{"compound": "amorphous SiO2 with 4.1 Si-CH3 per nm²", "system": "etch step (*O)3Si(CH3) + HF(g) + H2O(g) → (*O)3SiF + CH4(g) + H2O(g) (HF replacing CH3, with H2O as the proton's relay), at a site where one Si atom starts bonded to O at 1.62, O at 1.64, O at 1.67, C at 1.85 Å, 1.45 nm² cell", "method": "ωB97M-V//r2SCAN+rVV10", "remark": "not checked against measurements; one patch of a glass that a learned potential made; one site of one small amorphous model", "co-adsorption energy of both molecules before reaction (negative if bound) [eV]": -0.93}
{"compound": "Si(111), with one H on each top Si atom", "system": "etch step (*Si)2Si(OH)2 + H2O(g) + H2O(g) → (*Si)Si(OH)3 + *SiH + H2O(g) (H2O breaking the Si-Si back bond, with a second H2O as the proton's relay; once the site has reacted with 1 H2O), 1.15 nm² cell", "method": "rev-vdW-DF2//r2SCAN+rVV10", "remark": "not checked against measurements", "co-adsorption energy of both molecules before reaction (negative if bound) [eV]": -0.95}